{"formula": "Al4Cu", "sg": "Ccce", "xc": "DFT-PBEsol", "longest distance from Al to its first shell of neighbours [Å]": 3.011}
{"formula": "AlCuRuW", "sg": "Pmmm", "xc": "DFT (r2SCAN)", "longest distance from Al to its first shell of neighbours [Å]": 3.066}
{"formula": "AlGaIn2Sb4", "sg": "Fmm2", "xc": "DFT-PBE", "longest distance from Al to its first shell of neighbours [Å]": 2.724}
{"formula": "Al2Ga2InP5", "sg": "Imm2", "case": "-3.6% equibiaxial strain in (010)", "xc": "DFT (LDA)", "longest distance from Al to its first shell of neighbours [Å]": 2.343, "strain normal to the (010) plane [%]": 2.661}